Crystal, Space group, Functional, Result
BaCu2Zn2As3, Cmcm, DFT (r2SCAN), real permittivity ε′ at 633 nm 13; absorptive part ε2 of the complex permittivity for 633 nm light 5.1
BaCa2Ag4, Immm, DFT (r2SCAN), unscreened Drude plasma energy 3.85 eV; lowest principal unscreened plasma frequency 3.52 eV; lowest plasmon excitation energy 8.02 eV; plasmonic quality factor −ε1/ε2 at 633 nm 1.1; solar absorptance of an opaque sample 32 %; daylight transmission at 10 nm thickness 43 %